DFT results

r2SCAN+rVV10 predicts that Na2DyCl5 in Pnma (window: 120 400) has a wavenumber of the most intense Raman band in the 120–400 cm⁻¹ region of 271 cm-1, a Raman scattering efficiency of the strongest peak in the 120–400 cm⁻¹ range of 34.2 10⁻⁹ per cm and steradian, a total Raman dS/dΩ (non-LO modes, 120–400 cm⁻¹) of 104.7 10⁻⁹ per cm and steradian, an area of the dominant Raman band in the 120–400 cm⁻¹ window normalised to the whole-spectrum area of 24 % and a frequency of the highest optical mode at q = 0 neglecting LO–TO splitting of 286 cm-1. r²SCAN predicts that scheelite dysprosium vanadate (remark: with a line 89% as strong at 376 cm⁻¹) has a wavenumber of the most intense Raman band in the 120–400 cm⁻¹ region of 353 cm-1. r²SCAN gives SnTi3O8 in P2 (remark: with a line 93% as strong at 188 cm⁻¹) a wavenumber of the most intense Raman band in the 120–400 cm⁻¹ region of 202 cm-1. r²SCAN predicts that LuSb3O6 in R-3 (remark: with a line 97% as strong at 264 cm⁻¹) has a wavenumber of the most intense Raman band in the 120–400 cm⁻¹ region of 342 cm-1. r²SCAN gives barium squarate in I4/mcm (remark: with a line 92% as strong at 150 cm⁻¹) a wavenumber of the most intense Raman band in the 120–400 cm⁻¹ region of 180 cm-1. r2SCAN+rVV10 predicts that Sb4O5I2 in P2_1/c (remark: with a line 86% as strong at 200 cm⁻¹) has a wavenumber of the most intense Raman band in the 120–400 cm⁻¹ region of 260 cm-1. r²SCAN gives monoclinic hafnium oxide (remark: with a line 99% as strong at 395 cm⁻¹) a wavenumber of the most intense Raman band in the 120–400 cm⁻¹ region of 146 cm-1. r²SCAN predicts that scheelite-type cesium perrhenate has a wavenumber of the most intense Raman band in the 120–400 cm⁻¹ region of 341 cm-1, a Raman scattering efficiency of the strongest peak in the 120–400 cm⁻¹ range of 53.1 10⁻⁹ per cm and steradian, an area of the dominant Raman band in the 120–400 cm⁻¹ window normalised to the whole-spectrum area of 16 % and a total Raman dS/dΩ (non-LO modes, 120–400 cm⁻¹) of 126.2 10⁻⁹ per cm and steradian. r²SCAN gives hafnium germanate in I4_1/amd (remark: with a line 66% as strong at 276 cm⁻¹) a wavenumber of the most intense Raman band in the 120–400 cm⁻¹ region of 395 cm-1. r²SCAN gives Hf7Ca2O16 in R-3 (window: 120 400) (remark: with a line 94% as strong at 297 cm⁻¹) a wavenumber of the most intense Raman band in the 120–400 cm⁻¹ region of 283 cm-1.